Calculated properties

Compound  Symmetry  System  Functional  Remark  Result
HfO2  Pca21  Si on Hf's site next to Zr on Hf's site, charge +1, spin 1/2, about C1 symmetry, nucleus: Zr with 7 O at 2.00 to 2.71 Å, part of the defect, 2.71 Å from the atom with the most spin  PBEsol on HSE06 geometries  the electron may be partly the host's own  ⁹¹Zr quadrupole coupling constant C$_{Q}$ -46.2 MHz; Voronoi spin population of the atom -0.002 electrons
gas-phase reaction HfI$_{4}$ + HBr → HfBrI$_{3}$ + HI  -  -  PBE0-D3(BJ)//ωB97X-D3(BJ)  the same calculation in ωB97M-V missed its lab check on activation energies  singlet TS enthalpy relative to isolated reactants (T = 298 K) 9.8 kJ/mol
unsupported (101) nanosheet comprising 6 cationic layers of t-ZrO$_{2}$ (P42/nmc)  -  Miller indices w.r.t. a = 3.6, b = 3.6, c = 5.2 Å, 1 by 2 supercell, clean, 1 V_O and 2 Y_Zr per 91 Å², dopants in the outermost cation plane  r2SCAN+rVV10  not checked against measurements  layer-resolved mean bond-vector change on doping, cation layer 1 from the dopant side 0.40 Å; layer-resolved mean bond-vector change on doping, cation layer 2 from the dopant side 0.21 Å; layer-resolved mean bond-vector change on doping, cation layer 3 from the dopant side 0.08 Å; layer-resolved mean bond-vector change on doping, cation layer 4 from the dopant side 0.03 Å; layer-resolved mean bond-vector change on doping, cation layer 5 from the dopant side 0.02 Å; layer-resolved mean bond-vector change on doping, cation layer 6 from the dopant side 0.03 Å
a-InGaZnO$_{4}$ with 6.9 surface OH sites per nm²  -  band of the Ga-O stretch of O bonded to three Ga and Zn (mixed with the Zn-O stretch of O bonded to three Ga and Zn; one mode per cell) at the reacting site before the step O-GaMe2* + H2O → O-GaMe(OH)* + CH4 (earlier: GaMe3 binds at O-H and loses Me as CH4), lateral cell size 1.2 nm²  rev-vdW-DF2  such values missed their lab check in r2SCAN+rVV10; one small patch, and a learned potential made the glass; less sure, as it couples to atoms that were held  harmonic vibrational wavenumber ν̃ 486 cm-1
O_i point defect near the interface of a-ZrO$_{2}$ on a-Al$_{2}$O$_{3}$  -  distance to interface 1 = 4.9 Å, in a-Al$_{2}$O$_{3}$, local coordination 2 Al + 1 O at q = +2, 4 Al at q = -2  HSE06  one site in one model  integrated spin density in charge state +1 1 μ_B; shortest bond length of the O atom, to O, charge state +1 1.298 Å; atomic charge of O in the intrinsic atomic orbital basis, charge state +1 -0.20 e; largest Hirshfeld-projected spin on any one atom, an O atom, charge state +1 0.51 μ_B
HfSiO4  I41/amd  Al on Si's site next to Al on Si's site, charge -1, spin 1/2, about Cs symmetry, nucleus: Al with 4 O at 1.72 to 1.73 Å, part of the defect, 3.29 Å from the atom with the most spin  HSE06  this charge is never the stable one  ²⁷Al C$_{Q}$ -9.71 MHz; electric field gradient asymmetry parameter 0.12; Voronoi spin population of the atom -0.001 electrons; N$_{p}$↑ − N$_{p}$↓ in the atom's PAW sphere -0.001 electrons
rhombohedral lanthanum aluminium oxide  R$\bar{3}$c  Re on the Al site (ReAl)  r2SCAN with HSE06 band edges  -  zero-phonon line (ZPL) for electron capture at q = +2 2.97 eV; Franck-Condon shift d$_{FC}$ for capture of an electron by a center of charge +2 0.87 eV; average vibrational quantum for electron capture by a centre of charge +2 86 meV; lower-bound estimate of the Huang–Rhys parameter S for electron trapping in charge state +2 10.1; classical nonradiative multiphonon (NMP) barrier for electron capture in charge state +2 1.28 eV; PL band width W(300 K) for electron capture by the +2 state 0.67 eV
H-decorated V_O near the interface between Al$_{2}$O$_{3}$ and GaN(0001)  -  depth 2.7 Å in a-Al$_{2}$O$_{3}$ from interface 1 with the Ga face (0001) of GaN  r²SCAN  one site in one model; includes a wider rearrangement of the stack; a lower structure may be missing; the passivant doesn't stay bonded at the defect; its depth differs with its charge; not checked against measurements  final-minus-initial energy of the passivation reaction, exchanging atoms with molecular H$_{2}$, at E$_{F}$ = E$_{v}$ + E$_{g}$/2 of GaN 0.64 eV
polar o-phase (Pca21) Hf$_{0.5}$Zr$_{0.5}$O$_{2}$ (101) film with 8 layers of metal ions and vacuum on both sides  -  polar axis c, Hf and Zr in alternate planes, with 1 × (3 O replaced by 2 N) on each face per 37 Å² cell, faces named by its polarization as cut  r2SCAN+rVV10  not checked against measurements; the film left that phase as it relaxed, and what it became depends on the search  mean cation–anion bond length in cation layer 1 (numbered from the positively polarized face) 2.057 Å; mean cation–anion bond length in cation layer 2 (numbered from the positively polarized face) 2.149 Å; mean cation–anion bond length in cation layer 3 (numbered from the positively polarized face) 2.137 Å; mean cation–anion bond length in cation layer 4 (numbered from the positively polarized face) 2.104 Å; mean cation–anion bond length in cation layer 5 (numbered from the positively polarized face) 2.107 Å; mean cation–anion bond length in cation layer 6 (numbered from the positively polarized face) 2.139 Å
α-cristobalite SiO2(101) with 4.9 OCH3 per nm²  -  etch step (*O)3Si(OCH3) + HF(g) + HF(g) → (*O)2SiF(OCH3) + *OH + HF(g) (HF breaking the Si-O back bond, with a second HF as the proton's relay), 1.63 nm² cell  HSE06-D3(BJ)//r2SCAN+rVV10 with a CCSD(T) cluster correction  r2SCAN+rVV10 missed its lab check on barriers; a better way to the gas may need less  overall activation energy (maximum energy rise from any state to any later state, desorption included) 1.41 eV
reaction Ir(EtCp)(chd)* → Ir(EtCp)* + chd* on Ir(211) precovered with 5.5 H per nm²  -  1.82 nm² cell, chd: 1,3-cyclohexadiene  harmonic transition-state theory on rev-vdW-DF2  this method missed its lab check on clean surfaces' barriers; DFT didn't follow the whole path; the saddle is mainly another motion than the bond's breaking; may be too fast, as any rise to the separated fragments isn't counted  log10 of the unblocked reaction probability per gas-surface encounter at 300 °C (no blocking by the layer) 0.0
H interstitial in amorphous In-Ga-Zn-O (In:Ga:Zn = 4:1:1)  -  174-atom model no. 1, E$_{F}$ = E$_{CBM}$, chemical potential from ½H$_{2}$  HISS  a learned potential made the glass; the activation energy is too high, to judge by measurements  formation energy of the most stable site plus percolation barrier for migration, charge +1 0.34 eV
threefold-coordinated Si atom with one dangling bond and three Si neighbours, near the interface between HfO$_{2}$ and Si(001)  -  0.6 Å into the Si from interface 1, the upper (001) face of Si against HfO2, total charge 0, reaction: Si-F + H2O → Si-OH + HF  r²SCAN  one path at one site in one model; the bonds that change differ from those named; an end point may not be fully relaxed; the path dips below its end; not checked against measurements  final-state energy E$_{FS}$ measured from the neutral passivated site and gas-phase H$_{2}$O at infinite separation 0.27 eV
aluminium nitride  -  B–Y complex (BAl–YAl), charge -1, spin 1/2, about Cs symmetry, nucleus: Y with 5 N at 2.16 to 2.62 Å, part of the defect, 3.17 Å from the atom with the most spin  HSE06  -  Voronoi spin population of the atom 0.024 electrons; s-orbital spin population in the atom's PAW sphere 0.004 electrons; N$_{p}$↑ − N$_{p}$↓ in the atom's PAW sphere 0.005 electrons; d contribution to the site's PAW-sphere spin magnetisation 0.027 electrons; f-projected spin magnetization within the atom's PAW sphere 0.001 electrons
the reaction Hf(MeCp)2(NH2)* → Hf(MeCp)2* + NH2* on Hf/N-terminated HfN(100)  -  -  harmonic transition-state theory on optB88-vdW//rev-vdW-DF2  the same calculation in rev-vdW-DF2 missed its lab check on barriers  base-10 logarithm of the forward reaction rate constant in s⁻¹ at 200 °C 3.7; base-10 logarithm of the forward reaction rate constant in s⁻¹ at 300 °C 5.5; base-10 logarithm of the forward reaction rate constant in s⁻¹ at 400 °C 6.7; common logarithm of the rate constant of the back reaction in s⁻¹ per site, at 300 °C and unit coverages 8.7
glassy La$_{2}$Si$_{2}$O$_{7}$  -  one H2O molecule  r2SCAN+rVV10  not checked against measurements; a learned potential made the glass; for the intact gas, which may also react with the glass; in some cells counted from a lower form of the glass, or a lower site may be missing, or the energy may include a settling of the glass  binding energy at the deepest site in the host (free gas as zero, negative if bound, median across 5 cells) -1.07 eV; median solution energy over 5 cells with zero-point correction (most favourable site in each, relative to the free gas, negative if bound) -0.97 eV
a 4-atom Mg cluster on Si(111), with one CH3 on each top Si atom  -  lowest flat-lying form  r2SCAN+rVV10  -  minimum Mg–Mg distance within the cluster 3.09 Å; d$_{min}$(H_surf) 3.16 Å; Σq_Bader over the cluster atoms 0.15 e; Σm_Hirshfeld over the cluster atoms (spin only) 0.0 μ_B; cluster–substrate binding energy excluding the relaxation of the detached cluster (positive = bound) 0.52 eV
gaseous Fe(CO)2(py)  -  name: dicarbonyl(pyridine)iron  ωB97M-V//ωB97X-D3(BJ)  not checked against measurements; spin-contaminated; a ground state's spin is unsure  adiabatic electron affinity E$_{ea}$ 0.93 eV
NH$_{2}$NH adsorbed on the (211) surface of rhodium precovered with 1.7 hfac per nm²  -  1.78 nm² cell, hfac: hexafluoroacetylacetonate  RPBE//rev-vdW-DF2  the same calculation in rev-vdW-DF2 missed its lab check on clean surfaces; the layer rearranges into a higher form than its reference, and a lower one may exist; the layer has a lower arrangement that the search missed; the search may have missed a lower arrangement of the layer  energy of formation from NH$_{3}$(g) and H$_{2}$(g) 1.62 eV
ruthenia  P4$_{2}$/mnm  rutile-type, (001)[010] shear, all other stress components relaxed  r²SCAN  not checked against measurements  engineering shear strain γ$_{m}$ corresponding to the stress maximum 33.7 %
isolated Mo adatom at the A step of stepped Zr(0001) (square microfacet)  -  -  r2SCAN+rVV10  this method missed its lab check on barriers; the slab's magnetism may be an artefact  step-edge diffusion barrier (hopping along the step's foot) 0.967 eV; descent saddle-point energy for the hop mechanism, relative to the upper-edge adsorption site 0.046 eV; step-down diffusion barrier via atomic exchange, relative to the upper-edge site 0.046 eV
amorphous gallium-zinc oxide (1:1 Ga:Zn)  -  O atom (bonded to 1 Ga and 3 Zn; 3.73 Å from the defect) at interstitial H (charge -1; as a hydroxyl; nearest metals Zn at 2.2 Å, Zn at 2.5 Å, Ga at 2.7 Å, Ga at 2.8 Å and Ga at 3.0 Å)  r²SCAN  not checked against measurements; a learned potential made the glass; metals trap two of the electrons; without the cell's charged background, about 0.2 eV higher per unit of positive charge; with the core hole its sign may differ  initial-state O 1s core-level shift (CLS) from the mean O binding energy in the defect-free film -0.35 eV; O 1s binding energy shift without final-state effects, relative to the same atom in the absence of the defect -0.28 eV
reaction HCOOH* → HCO* + OH* on Mo(321) precovered with 1.2 PhEt per nm²  -  1.67 nm² cell, PhEt: ethylbenzene  harmonic transition-state theory on rev-vdW-DF2  this method missed its lab check on clean surfaces' barriers  base-10 logarithm of the forward reaction rate constant in s⁻¹ at 200 °C 10.6; base-10 logarithm of the forward reaction rate constant in s⁻¹ at 300 °C 11.0; base-10 logarithm of the forward reaction rate constant in s⁻¹ at 400 °C 11.3; common logarithm of the rate constant of the back reaction in s⁻¹ per site, at 300 °C and unit coverages -4.8
TiI4 adsorbed on Si-terminated C54-TiSi2(111) precovered with 17.6 H per nm²  -  1.36 nm² cell  RPBE//rev-vdW-DF2  the same calculation in rev-vdW-DF2 missed its lab check on clean surfaces; the surface itself rearranges; it may split as it lands; the layer has a lower arrangement that the search missed; the search may have missed a lower arrangement of the layer; may include a further rebuilding of the surface  E$_{ads}$ (negative if bound) 0.54 eV